We ran rev-vdW-DF2 on hexagonal Mo₂PtSe₂Te₄ in P-6m2 (biaxial ε∥ = -2%, (0001) plane) and found that its density of states within about 0.2 eV of the Fermi level is 0.398 states/eV per atom, its energy relative to the unstrained cell is 8.588 meV/atom and its mean in-plane stress, positive in tension is -2.698 GPa. When orthorhombic SeZr₃ in Cmcm (+3% strain applied along the [010] axis) is calculated with r²SCAN, the density of states within about 0.2 eV of the Fermi level is 0.647 states/eV per atom, the energy relative to the unstrained cell is 8.770 meV/atom and the uniaxial stress, positive in tension is 4.209 GPa.